First-principles data

HSE gives Na3Ag3Bi2 [R-3m] a computed minimum direct band gap of 0.70 eV.
HSE predicts that InAlWO6 [P312] has a computed minimum direct band gap of 3.98 eV.